r2SCAN+rVV10 gives orthorhombic CdZn4Se4Te [Imm2] a mean atomic volume of 24.6 Å^3/atom.